Computed values

We ran PBEsol ΔSCF on r2SCAN+rVV10 geometries on a surface Ni atom (bonded to 4 Si, and to C of the adsorbate; 0.2 Å above the adsorbate-free surface's top heavy atom) beside intact adsorbed Mo(CO)6 on bare NiSi(010), in the setting Pnma, whose b is the shortest axis (coverage 0.89 per nm²) (remark: its lab check passed, but had no case like this; the thin slab distorts; the surface is metastable, as it has a lower form; at best metastable, as a reacted form is lower; a bond of the surface opens) and found that its XPS chemical shift of Ni 2p3/2 from the substrate component is -0.03 eV.